{"compound": "aqueous Ge–H oxidation of Ge(OH)3-H with peracetic acid as the oxidant", "system": "microsolvated by 3 additional waters, etchant at 1 mol L⁻¹, alternative to the lowest-energy path found, oxidation in a single step", "method": "PBE0-D3(BJ)/SMD//B3LYP-D4", "remark": "this method missed its lab check; ωB97M-V's barriers for Ge and SiGe are far above those from measured etch rates", "Gibbs free energy barrier at 25 °C (largest rise from the reactants or any preceding minimum) [kJ/mol]": 108.3}